First-principles data

tetragonal CuSiP₂ [I4̄2d] / DFT-PBEsol / mean atomic volume: 18 Å^3/atom
rhombohedral GeSb₂Se₄ [R3̄m], -2.25% uniaxial strain along [0001] / r2SCAN+rVV10 / mean atomic volume: 25 Å^3/atom
tetragonal RhMo₂Ti₂ [I4/mmm] / DFT-PBEsol / mean atomic volume: 15 Å^3/atom
tetragonal MnNaSe₂ [I4̄m2] / DFT (LDA) / mean atomic volume: 21 Å^3/atom
orthorhombic RhLiF₄ [Cmmm], -1.2% uniaxial strain along [010] / DFT-r2SCAN / mean atomic volume: 11 Å^3/atom
hexagonal AlNbZrC [P6₃mc] / SevenNet-0 (machine-learned potential) / mean atomic volume: 16 Å^3/atom
tetragonal Pt₂TaMg [P4/mmm] / HSE03+SOC / mean atomic volume: 16 Å^3/atom
tetragonal ordered Sc₀.₅Al₀.₅N [P4/mmm], +2.4% biaxial strain in the (001) plane / PET-MAD-S 1.6 (machine-learned potential) / mean atomic volume: 10 Å^3/atom